r2SCAN+rVV10 gives IrSF [R3m] an elastic stiffness constant C11 of 204 GPa, an elastic stiffness constant C12 of 69.8 GPa, an elastic stiffness constant C13 of 26.0 GPa, an elastic stiffness constant C33 of 46.9 GPa, an elastic stiffness constant C44 of 12.8 GPa and an elastic stiffness constant C14 of -0.8 GPa.

r2SCAN predicts that orthorhombic YRhSi₂ [#63] has an elastic stiffness constant C11 of 174 GPa, an elastic stiffness constant C12 of 91.6 GPa, an elastic stiffness constant C13 of 93.4 GPa, an elastic stiffness constant C22 of 220 GPa, an elastic stiffness constant C23 of 133 GPa and an elastic stiffness constant C33 of 183 GPa.

r2SCAN predicts that monoclinic Na₃LaBi₂S₆ [#12] has an elastic stiffness constant C11 of 93.0 GPa, an elastic stiffness constant C12 of 29.1 GPa, an elastic stiffness constant C13 of 24.6 GPa, an elastic stiffness constant C22 of 92.8 GPa, an elastic stiffness constant C23 of 24.6 GPa and an elastic stiffness constant C33 of 58.3 GPa.

r2SCAN+U gives α-KMo₂O₂(PO₄)(P₂O₇) an elastic stiffness constant C11 of 115 GPa, an elastic stiffness constant C12 of 41.4 GPa, an elastic stiffness constant C13 of 25.5 GPa, an elastic stiffness constant C22 of 39.7 GPa, an elastic stiffness constant C23 of 19.3 GPa and an elastic stiffness constant C33 of 53.3 GPa.

r2SCAN predicts that tetragonal Ca₅Zn₂Sn [#140] has an elastic stiffness constant C11 of 51.8 GPa, an elastic stiffness constant C12 of 22.8 GPa, an elastic stiffness constant C13 of 26.6 GPa, an elastic stiffness constant C33 of 40.0 GPa, an elastic stiffness constant C44 of 26.2 GPa and an elastic stiffness constant C66 of 19.3 GPa.

r2SCAN gives monoclinic CoSn₂ [#12] an elastic stiffness constant C11 of 91.3 GPa, an elastic stiffness constant C12 of 29.4 GPa, an elastic stiffness constant C13 of 31.3 GPa, an elastic stiffness constant C22 of 100 GPa, an elastic stiffness constant C23 of 36.4 GPa and an elastic stiffness constant C33 of 197 GPa.

r2SCAN+rVV10 gives C9H12N2O3 [P-1] an elastic stiffness constant C45 of 1.5 GPa, an elastic stiffness constant C46 of -3.3 GPa and an elastic stiffness constant C56 of -1.9 GPa.

r2SCAN gives monoclinic Nb₃S₄ [#12] an elastic stiffness constant C11 of 176 GPa, an elastic stiffness constant C12 of 62.4 GPa, an elastic stiffness constant C13 of 75.3 GPa, an elastic stiffness constant C22 of 205 GPa, an elastic stiffness constant C23 of 63.2 GPa and an elastic stiffness constant C33 of 217 GPa.

r2SCAN predicts that rhombohedral Sc₆TeO₁₂ [#148] has an elastic stiffness constant C15 of 14.3 GPa.

r2SCAN gives tetragonal CaMgGe [#129] an elastic stiffness constant C11 of 113 GPa, an elastic stiffness constant C12 of 7.2 GPa, an elastic stiffness constant C13 of 29.7 GPa, an elastic stiffness constant C33 of 91.1 GPa, an elastic stiffness constant C44 of 39.4 GPa and an elastic stiffness constant C66 of 36.1 GPa.

r2SCAN gives rhombohedral SrTiO₃ [#148] an elastic stiffness constant C15 of 22.6 GPa.

r2SCAN predicts that cubic La₄CuGa₁₂ [#229] has an elastic stiffness constant C11 of 114 GPa, an elastic stiffness constant C12 of 49.8 GPa and an elastic stiffness constant C44 of 53.2 GPa.

r2SCAN predicts that K2Bi(IO3)5 [Aem2] has an elastic stiffness constant C11 of 55.3 GPa, an elastic stiffness constant C12 of 25.9 GPa, an elastic stiffness constant C13 of 8.2 GPa, an elastic stiffness constant C22 of 69.1 GPa, an elastic stiffness constant C23 of 23.0 GPa and an elastic stiffness constant C33 of 57.3 GPa.

r2SCAN predicts that monoclinic Ag₄HgSi₂S₇ [#9] has an elastic stiffness constant C44 of 15.0 GPa, an elastic stiffness constant C55 of 15.2 GPa, an elastic stiffness constant C66 of 11.5 GPa, an elastic stiffness constant C15 of 6.6 GPa, an elastic stiffness constant C25 of 1.7 GPa and an elastic stiffness constant C35 of 4.5 GPa.

r2SCAN+U gives MgZn2MnO4 [I-42m] an elastic stiffness constant C11 of 163 GPa, an elastic stiffness constant C12 of 124 GPa, an elastic stiffness constant C13 of 122 GPa, an elastic stiffness constant C33 of 156 GPa, an elastic stiffness constant C44 of 60.7 GPa and an elastic stiffness constant C66 of 64.2 GPa.

r2SCAN+rVV10 gives triclinic C₃₀H₂₄N₄ [#2] an elastic stiffness constant C11 of 16.4 GPa, an elastic stiffness constant C12 of 9.4 GPa, an elastic stiffness constant C13 of 5.1 GPa, an elastic stiffness constant C22 of 15.8 GPa, an elastic stiffness constant C23 of 5.1 GPa and an elastic stiffness constant C33 of 28.6 GPa.

r2SCAN predicts that hexagonal Pd₆In₂P [#189] has an elastic stiffness constant C11 of 207 GPa, an elastic stiffness constant C12 of 131 GPa, an elastic stiffness constant C13 of 131 GPa, an elastic stiffness constant C33 of 164 GPa and an elastic stiffness constant C44 of 66.2 GPa.

r2SCAN gives monoclinic Ti₆C₃N₂ [#12] an elastic stiffness constant C46 of 0.5 GPa.

r2SCAN predicts that Zr3Co2Cu3 [P-62m] has an elastic stiffness constant C11 of 191 GPa, an elastic stiffness constant C12 of 87.6 GPa, an elastic stiffness constant C13 of 111 GPa, an elastic stiffness constant C33 of 174 GPa and an elastic stiffness constant C44 of 63.3 GPa.

r2SCAN+U gives triclinic Ca₂CoPtO₆ [#2] an elastic stiffness constant C45 of 8.5 GPa, an elastic stiffness constant C46 of 7.8 GPa and an elastic stiffness constant C56 of -2.4 GPa.

r2SCAN+rVV10 predicts that orthorhombic BaCaMgSbAs [#36] has an elastic stiffness constant C11 of 87.0 GPa, an elastic stiffness constant C12 of 35.2 GPa, an elastic stiffness constant C13 of 16.3 GPa, an elastic stiffness constant C22 of 78.5 GPa, an elastic stiffness constant C23 of 16.6 GPa and an elastic stiffness constant C33 of 79.3 GPa.

r2SCAN predicts that rhombohedral Ca₄In₃ [#148] has an elastic stiffness constant C11 of 69.1 GPa, an elastic stiffness constant C12 of 21.2 GPa, an elastic stiffness constant C13 of 14.1 GPa, an elastic stiffness constant C33 of 74.8 GPa, an elastic stiffness constant C44 of 20.0 GPa and an elastic stiffness constant C14 of -3.6 GPa.

r2SCAN predicts that monoclinic V₄Cr₂Al₃C₃ [#15] has an elastic stiffness constant C44 of 150 GPa, an elastic stiffness constant C55 of 151 GPa, an elastic stiffness constant C66 of 142 GPa, an elastic stiffness constant C15 of -1.4 GPa, an elastic stiffness constant C25 of 0.8 GPa and an elastic stiffness constant C35 of 0.3 GPa.

r2SCAN predicts that Ba3Cu4Si4 [C2/m] has an elastic stiffness constant C46 of -2.5 GPa.